Calculated properties

hydroxylated monoclinic HfO2(-111) surface with terminal and bridging OH densities of 2.3 and 2.3 nm⁻², respectively, reaction O-H* + Hf(MeCp)2Me(OMe) → O-Hf(MeCp)2Me* + MeOH (first ligand exchange), 1.31 nm² simulation cell; rev-vdW-DF2//r2SCAN+rVV10 (remark: r2SCAN+rVV10 missed its lab check on barriers; a lower path may exist); energy barrier from a local minimum to a saddle point, largest along the path: 0.49 eV; transition state energy with respect to the isolated reactants: -0.59 eV; barrier of the reverse reaction, largest rise from a local minimum to a saddle point: 0.28 eV
amorphous Ga-Zn oxide (Ga:Zn = 2:1), O atom (bonded to 3 Ga at 1.85 to 1.96 Å), defect-free, quenched sample 6; HSE06 on r2SCAN geometries (remark: such values missed their lab check; a learned potential made the glass); ¹⁷O quadrupolar coupling constant C_Q: 4.58 MHz
cleavage of CCCC(C)O* into CCCCC* and O* on Al/Cu-terminated η2-CuAl(001) (setting with b shortest and a longest); optB88-vdW//rev-vdW-DF2 (remark: the same calculation in rev-vdW-DF2 missed its lab check; the surface itself rearranges); Ea from the adsorbed reactant: 1.16 eV
pristine (111) facet of Au, ordered monolayer of the phosphonic acid C6H2F5O3P (R-PO(OH)2 → RPO3H* + ½ H2, R = pentafluorophenyl), 2-molecule cell, 3.92 molecules/nm²; BEEF-vdW on rev-vdW-DF2 geometries (remark: this kind of calculation missed its lab check; such changes were mostly too negative; without the herringbone reconstruction); work function change upon coating: 0.85 eV
amorphous 1:3:6 indium-gallium-zinc oxide, Ga atom (bonded to 4 O; 3.72 Å from the defect) at interstitial H (charge -1; as a hydroxyl; nearest metals Zn at 2.3 Å, Zn at 2.4 Å, Ga at 2.6 Å, Zn at 2.6 Å and In at 3.0 Å); LAK on r2SCAN geometries (remark: such values missed their lab check; a learned potential made the glass; metals trap two of the electrons, and in HSE06 such forms are almost never as stable as charge +1; includes a lasting rearrangement of the glass; the sign means little, as η is near 1); ⁷¹Ga quadrupolar coupling constant C_Q: -7.6 MHz
gaseous zinc dichloride (ZnCl2), Zn atom (bonded to 2 Cl), molecule in vacuo; all-electron r2SCAN ΔSCF on r2SCAN+rVV10 geometries (remark: its lab check passed, but lacked some of these elements); core-level Zn 2p3/2 binding-energy shift (relative to Zn bonded to 2 C in gaseous ZnMe2): 2.12 eV
nitrogen vacancy near the Al2SiO5/GaN(0001) interface, interface 2 (Al2SiO5 on N-polar GaN(000-1)), 0.8 Å into the GaN; HISS (remark: one site in one model; shallow levels aren't counted; includes a wider rearrangement of the stack); equilibrium charge state with EF = E_VBM of GaN: 3 e; q(EF = E_CBM), GaN: 0.00 e
hydroxylated hexagonal La2O3(0001) with a surface OH concentration of 10.0 × 10¹⁴ cm⁻², B atom (in B2H6; bonded to 3 H, and to O of the surface) of reacted B2H6 (rearranged), θ = 0.83 nm⁻²; r2SCAN+rVV10 (remark: one of several forms of this termination; the surface is metastable, as it has a lower form; other products may be lower); shortest B–H bond: 1.23 Å; largest bond length d(B–H): 1.41 Å; B–O(surf) bond length: 1.40 Å; height z (z = 0 at the top heavy atom of the adsorbate-free surface): 0.6 Å